Simulation summary

Al8 As7 Sb1 [Pm, No. 6] by r2SCAN → directionally averaged hole effective mass (harmonic mean) 0.329 m0